First-principles data

We ran r²SCAN+U on CsF6MgTi (Imma) and found that its net magnetization is 0.082 T.